Computed values

| formula | space group | theory | ΔE_mix vs. P-43m Zr3SiO8 and P-43m Hf3SiO8 [meV per atom] |
|---|---|---|---|
| ordered Hf0.5Zr2.5SiO8 | I-4m2 | PBEsol | 0.361 |